DFT results

Calculations on AgAsAuK<sub>4</sub>Sb [Cm, #8] with mBJ yield an electron effective mass of 0.45 m_0.
Calculations on AlGaS<sub>3</sub> [C2/m, #12] with AM05 (remark: doubtful) yield an electron effective mass of 0.18 m_0.
With LDA, we obtain for Al<sub>3</sub>As<sub>5</sub>Ga<sub>2</sub> [Cm, #8] an electron effective mass of 0.07 m_0.
Calculations on Cd<sub>2</sub>S<sub>3</sub>SeZn<sub>2</sub> [Cm, #8] with GGA-PBEsol yield an electron effective mass of 0.12 m_0.
Calculations on Al<sub>4</sub>GaSb<sub>5</sub> [R3m, #160] with GGA-PBE yield an electron effective mass of 0.05 m_0.
With GGA-PBE, we obtain for Al<sub>2</sub>GaInO<sub>6</sub> [R3, #146] an electron effective mass of 0.30 m_0.
Calculations on Al<sub>2</sub>LaLuO<sub>6</sub> [I-42m, #121] with RPBE+D3 yield an electron effective mass of 0.74 m_0.
With LDA, we obtain for an atomically thin sheet of S<sub>4</sub>Se<sub>2</sub>W<sub>3</sub> [Cm, #8] (1 layer thick) (remark: doubtful) an electron effective mass of 0.63 m_0.
Calculations on Si6SnC5 [P31m] with GGA-PBEsol yield an electron effective mass of 0.44 m_0.
With PBEsol+D3(BJ), we obtain for Be<sub>2</sub>CsF<sub>8</sub>Na<sub>2</sub>Rb [P3, #143] an electron effective mass of 0.58 m_0.
With GGA-PBEsol, we obtain for Al<sub>5</sub>As<sub>3</sub>GaP<sub>3</sub> [Cm, #8] (remark: doubtful) an electron effective mass of 0.32 m_0.
With r²SCAN, we obtain for an atomically thin sheet of Hf<sub>3</sub>S<sub>7</sub>SeZr (remark: doubtful) an electron effective mass of 0.48 m_0.
With GGA-PBEsol, we obtain for GaHgInSe<sub>4</sub> [C2, #5] an electron effective mass of 0.08 m_0.
Calculations on gamma-GaSe [R3m] with rev-vdW-DF2 yield an electron effective mass of 0.10 m_0. When GaSe (phase not stated) is measured, the electron mass is 0.17 m_e (in the basal plane, direct-gap conduction band minimum).
With r²SCAN+D4, we obtain for an atomically thin sheet of InSbSe<sub>3</sub> [R3m, #160] (layer count 2) (remark: doubtful) an electron effective mass of 0.19 m_0.
With PBEsol+D3, we obtain for CCa<sub>2</sub>O<sub>6</sub>Si [R32, #155] an electron effective mass of 0.75 m_0.
With GGA-PBEsol, we obtain for HgS<sub>4</sub>Se<sub>2</sub>Zn<sub>5</sub> [Cm, #8] an electron effective mass of 0.12 m_0.
With PBEsol+D3(BJ), we obtain for Ge<sub>2</sub>N<sub>4</sub>Sn [Pm, #6] an electron effective mass of 0.19 m_0.
With GGA-PBE, we obtain for Cu<sub>4</sub>HfSe<sub>8</sub>TiZn<sub>2</sub> [C2, #5] an electron effective mass of 0.80 m_0.
Calculations on GeLi<sub>2</sub>SSe<sub>2</sub> [Cc, #9] with GGA-PBE (remark: doubtful) yield an electron effective mass of 0.46 m_0.
Calculations on GeHfO<sub>8</sub>TiZr [P2, #3] with revTPSS (remark: doubtful) yield an electron effective mass of 1.23 m_0.
With GGA-PBE, we obtain for MgZn4CdO6 [P3m1] an electron effective mass of 0.15 m_0.
Calculations on Bi<sub>2</sub>GeTe<sub>4</sub> [R3m, #160] with r²SCAN (remark: doubtful) yield an electron effective mass of 0.13 m_0.
With r²SCAN, we obtain for CdMg<sub>2</sub>O<sub>2</sub>S<sub>2</sub>Zn [Pm, #6] an electron effective mass of 0.24 m_0.
Calculations on HfIn<sub>6</sub>MgO<sub>12</sub> [C2, #5] with GGA-PBE yield an electron effective mass of 0.24 m_0.
With GGA-PBE, we obtain for CsRbPt3S4 [Fmm2] (remark: doubtful) an electron effective mass of 1.11 m_0.
Calculations on BaSrTiSnO6 [F-43m] with PBEsol+U yield an electron effective mass of 0.48 m_0.
With GGA-PBE, we obtain for Li4SiO4 [Cmcm] an electron effective mass of 0.62 m_0.
Calculations on CsH<sub>6</sub>KRbSc [F-43m, #216] with GGA-PBEsol yield an electron effective mass of 0.78 m_0.
With GGA-PBEsol, we obtain for β-Li<sub>2</sub>O<sub>4</sub>S [P2<sub>1</sub>/c, #14] an electron effective mass of 0.64 m_0.
With PBE+D3(BJ), we obtain for an atomically thin sheet of ClGaTe [Pnnm, #58] (layer count 3) an electron effective mass of 0.32 m_0.
Calculations on a sheet of Al2InGaSe4 with GGA-PBE yield an electron effective mass of 0.47 m_0.